Calculated properties

At the r²SCAN+rVV10 level, orthorhombic C6H8NNaO5 (space group Ima2) shows a theoretical density of 1.56 g cm⁻³. At the r²SCAN shifted to the HSE06 gap level, BaCaZnS3 (space group Cmcm) shows an index of refraction for a-polarized light (589 nm) of 2.30, a refractive index nb at 589 nm of 2.28 and a nc(589 nm) of 2.27. According to r²SCAN+rVV10, monoclinic Cs2RbBiCl6 (cesium rubidium bismuth chloride) (space group P2_1/c) has an electron m* (∥ b) of 1.3 m_0, an effective mass of electrons at an angle of 9° to the crystallographic c axis of 1.6 m_0 and a mn* at 9° to the bc-plane normal of 2.2 m_0. At the DFT (r2SCAN) level, LaRhAl4Ge2 (space group P4/mmm) shows a bare intraband plasma frequency ħω_p of 3.32 eV, a minimum unscreened plasma energy over polarizations of 2.61 eV, a lowest plasmon energy of 15.63 eV, a solar energy absorption of an opaque layer of 44 %, a fraction of daylight transmitted by a 10-nm-thick film of 21 % and a spectral extent of optical hyperbolicity of 0.00 eV. At the DFT (r2SCAN) level, CeTcPH (space group P4/nmm) shows an average net Bader charge per Ce atom of 1.61 e, an average net Bader charge per Tc atom of 0.02 e, an average net Bader charge per P atom of -0.95 e and an average net Bader charge per H atom of -0.68 e. At the DFT (r2SCAN) level, triclinic CrPuO4(OH)2 (space group P-1) shows a formation energy from the elements of -1.93 eV per atom. According to r²SCAN+rVV10, triclinic C15H13NO3 (space group P-1) has a Vzz at the N nucleus of -4.69 ×10²¹ V/m², an electric field gradient asymmetry η at the nitrogen nucleus of 0.26, a modulus of the nitrogen nuclear quadrupole coupling e²Qq/h of 2.32 MHz and a position of the highest-frequency peak in the nitrogen NQR spectrum of 1.88 MHz. According to r²SCAN+rVV10, tetragonal ordered Cd0.25Zn0.75Se (space group P-4m2) has a hole effective mass in the ab plane of 0.63 m_0 and a mh* along c of 0.75 m_0. According to DFT (r2SCAN), monoclinic Y-Mg-Pd compound YMg9Pd3 (space group C2/m) has a cell volume per atom of 19.9 Å³ per atom. At the r²SCAN + SOC level, orthorhombic Rb2LiCuH4 (rubidium lithium copper hydride) (space group Fddd) shows a VB spin splitting of 0.00 meV, a spin-splitting coefficient αVB of 0.00 eV Å, a SOC-induced conduction-band spin splitting of 0.00 meV and a spin-splitting strength α in the conduction band of 0.00 eV Å. According to r²SCAN+U, triclinic CrVO3 (chromium vanadium oxide) (space group P1) has an electron DOS mass mde of 11 m_0, a CB effective density of states at 300 K of 9.6e+20 cm^-3, an energy separation to the next conduction band of the same spin of 0.02 eV, a hole eff. mass of 9.6 m_0, a DOS effective mass m*_DOS (holes) of 7.6 m_0 and a 300 K effective density of valence-band states NV of 5.3e+20 cm^-3. At the hybrid DFT (HSE06) level, Rb2NaHoF6 (space group Fm-3m) (remark: 4f levels left out) shows a theoretical E_gap of 8.85 eV. According to DFT (r2SCAN), rhombohedral Mn3PdS6 (manganese palladium sulfide) (space group R-3) has a resistivity–mean free path product along the worst axis of 189 ×10⁻¹⁶ Ω m². According to hybrid DFT (HSE06), trigonal Ba2SeCl2 (space group P-3m1) has a theoretical E_gap of 4.28 eV. At the DFT (r2SCAN) level, tetragonal LaCeHgO2 (lanthanum cerium mercury oxide) (space group I4mm) shows an average Bader volume per La atom of 21.1 Å³, an average Bader volume per Ce atom of 20.4 Å³, an average Bader volume per Hg atom of 39.6 Å³ and an average Bader volume per O atom of 13.8 Å³. At the DFT (r2SCAN) level, orthorhombic YNiC2 (yttrium nickel carbide) (space group Amm2) shows an average net Bader charge per Y atom of 1.86 e, an average net Bader charge per Ni atom of 0.08 e and an average net Bader charge per C atom of -0.97 e.